amorphous Ga-Zn oxide (Ga:Zn = 1:2), defect-free, quenched sample 6 / LAK ΔSCF on r2SCAN geometries (remark: such values missed their lab check; a learned potential made the glass) / change in the site-averaged binding-energy spacing ΔEB(O 1s − Ga 2p) on going from crystalline β-Ga₂O₃ to the sample: -0.13 eV / change in the average core-level separation Eb(O 1s) − Eb(Zn 2p) compared with the ZnO crystal: -0.19 eV